First-principles data

HSE06 predicts that Al₃MgO [Pm-3m, no. 221] has a D(E) averaged from about 0.2 eV below to about 0.2 eV above E_F of 0.541 states/eV per atom.
MACE-MPA-0 (machine-learned potential) predicts that CuHfSc₂ [P4/mmm, no. 123] has a V/N of 20.0 Å^3/atom.
PBEsol gives AlZr₂C MAX phase [P6₃/mmc, no. 194] a lowest Γ-point phonon frequency excluding acoustic modes (imaginary reported as negative) of 68.03 cm⁻¹.
PBEsol predicts that Tl2PtCl6 [Fm-3m] has a G_H of 9.44 GPa, a Hill-averaged Young's modulus of 24.47 GPa, an elastic stiffness coefficient c11 of 29.65 GPa, an elastic stiffness coefficient c12 of 15.28 GPa and an elastic stiffness coefficient c44 of 11.33 GPa.
sX-LDA gives RuTi₃ [Immm, no. 71] a computed band-gap energy of 0.00 eV.
r2SCAN gives SnNi [P6₃/mmc, no. 194] a calculated density of 8.665 g/cm3, a mean NN distance of 2.563 Å, a cell parameter a of 3.946 Å, a c-axis lattice parameter of 5.044 Å and a ⟨d⟩ from the Ni site to its 8 NNs of 2.583 Å. As measured, it has a = 4.048, c = 5.123 Å (NiAs type).
r2SCAN gives ordered Cs₀.₅K₁.₅S [P-4m2, no. 115] (remark: without LO-TO splitting) a highest Γ-point phonon frequency of 184 cm⁻¹.
r2SCAN gives Hg3STe2 [Imm2] a V/N of 32.1 Å^3/atom.